Simulation summary

the study of a defect (r2SCAN+rVV10, against HSE06's band edges) gives tellurium incorporated on the iodine sublattice in Li3LuI6 (space group C2) a defect formation energy (DFE) with EF at the center of the band gap, under defect-favoring growth conditions of 0.73 eV, a peak emission energy Eem of 2.04 eV and a classical capture barrier height in the configuration coordinate diagram of 1.23 eV.